Simulation summary

Co3NiSi8 (Cmmm) / GGA-PBEsol / lattice constant a: 7.526 Å / lattice constant b: 10.65 Å / lattice constant c: 3.762 Å
CdZnGeS4 (Imma) / GGA-PBE / lattice constant a: 7.430 Å / lattice constant b: 7.470 Å / lattice constant c: 10.52 Å / density: 4.307 g/cm³ / mean distance to the nearest neighbour: 2.455 Å / mean distance from Ge to its 6 nearest neighbours: 2.472 Å
Y2CdP2Br2 (R3m) / SCAN (remark: doubtful: it includes the strain energy of another functional's geometry) / energy of formation: -1.38 eV/atom
HfCo, film with its surfaces parallel to the (110) planes, thickness ~9 Å, Fe replacing the outermost Hf atoms / GGA-PBEsol / work function: 4.60 eV
potassium perrhenate (C2/c), neutral O monovacancy, 24-atom supercell, referenced to the pure elements / GGA-PBEsol / defect formation energy: 4.09 eV
NiRu (P4/mmm), (110)-oriented surface, 7.2 Å slab / GGA-PBEsol / work function: 5.09 eV
InGaO3 (R32) / GGA-PBEsol / lattice constant a: 5.284 Å / lattice constant c: 13.92 Å / density: 6.886 g/cm³ / mean distance to the nearest neighbour: 2.031 Å / mean distance from Ga to its 6 nearest neighbours: 2.028 Å
RbBi2 (Fd-3m), Cd at the Bi position, doped with 25% cadmium / GGA-PBE (remark: doubtful) / density of states within about 0.4 eV of the Fermi level: 0.514 states/eV per atom